{"formula": "decomposition of adsorbed SiOC(CF₃)(CHC(CF₃)(O)) to adsorbed hexafluoroacetylacetonate and an adsorbed silicon atom on Ir(100)", "case": "hfac: hexafluoroacetylacetonate", "xc": "harmonic transition-state theory on r2SCAN+rVV10//rev-vdW-DF2", "remark": "the same calculation in rev-vdW-DF2 missed its lab check on barriers", "log10 of the forward rate coefficient in s⁻¹ at 200 °C": 8.0, "log10 of the forward rate coefficient in s⁻¹ at 300 °C": 8.8, "log10 of the forward rate coefficient in s⁻¹ at 400 °C": 9.5, "log₁₀(k_−1/s⁻¹), reverse step, per site with θ = 1 for each reacting adsorbate, T = 300 °C": 3.3}
{"formula": "loss of a C atom from CCCHCHCC* to the Rh(100) surface, leaving CCHCHCC* + C*", "xc": "harmonic transition-state theory on r2SCAN+rVV10//rev-vdW-DF2", "remark": "the same calculation in rev-vdW-DF2 missed its lab check on barriers", "log10 of the forward rate coefficient in s⁻¹ at 200 °C": -0.9, "log10 of the forward rate coefficient in s⁻¹ at 300 °C": 1.7, "log10 of the forward rate coefficient in s⁻¹ at 400 °C": 3.5, "log₁₀(k_−1/s⁻¹), reverse step, per site with θ = 1 for each reacting adsorbate, T = 300 °C": -0.7}
{"formula": "the reaction SiH(CH3)3* → Si(CH3)3* + H* on Mo(110) precovered with 2.9 (CH3)3CN per nm²", "case": "1.75 nm² cell", "xc": "harmonic transition-state theory on r2SCAN+rVV10//rev-vdW-DF2", "remark": "the same calculation in rev-vdW-DF2 missed its lab check on clean surfaces' barriers; the saddle is mainly another motion than the bond's breaking; may be too fast, as any rise to the separated fragments isn't counted", "log10 of the forward rate coefficient in s⁻¹ at 200 °C": 7.0, "log10 of the forward rate coefficient in s⁻¹ at 300 °C": 7.6, "log10 of the forward rate coefficient in s⁻¹ at 400 °C": 8.0}
{"formula": "reaction Al(CH3CH(CH2)CH3)2I* → Al(CH3CH(CH2)CH3)I* + CH3CH(CH2)CH3* on Al/Cu-terminated η2-CuAl(001) (axes b < c < a)", "xc": "harmonic transition-state theory on optB88-vdW//rev-vdW-DF2", "remark": "the same calculation in rev-vdW-DF2 missed its lab check on barriers; no saddle was found on the path", "log10 of the forward rate coefficient in s⁻¹ at 200 °C": 12.6, "log10 of the forward rate coefficient in s⁻¹ at 300 °C": 12.8, "log10 of the forward rate coefficient in s⁻¹ at 400 °C": 12.9, "log₁₀(k_−1/s⁻¹), reverse step, per site with θ = 1 for each reacting adsorbate, T = 300 °C": 9.9, "log10 of the reactive sticking coefficient at 300 °C": 0.0}